Calculated properties

crystal  theory  remark  energy relative to the free atom (at the transition state for passing through) [eV]
one Ag atom on a perfect, vacancy-free 1T-ZrS2 ML sheet (freestanding)  HSE06+rVV10 on r2SCAN+rVV10 geometries  the same calculation in r2SCAN+rVV10 missed its lab check; may not be converged  1.43